Simulation summary

Ca2VO3 (C2/m)
functional: r²SCAN
largest spin moment on one atom: 2.315 μB

orthorhombic uranium molybdenum carbide (UMoC2) (Pnma), Mo-site W (W_{Mo}), 12.5% W substitution
functional: r²SCAN
lattice constant a: 5.627 Å
lattice constant b: 3.219 Å
lattice constant c: 11.04 Å
mean distance from the doped site to its 5 nearest neighbours: 2.154 Å
change in volume per atom: 0.015 %

orthorhombic copper platinum antimonide (CuPtSb) (Cmce)
functional: MACE-MPA-0 (machine-learned potential)
lowest optical phonon at the zone centre (negative if imaginary): 41.51 cm⁻¹

orthorhombic intermetallic Fe4Co3PtNi2 (Amm2), (010) slab, 7.2 Å thin film
functional: HISS
remark: doubtful: it includes the strain energy of another functional's geometry
surface energy: 1.5 J/m2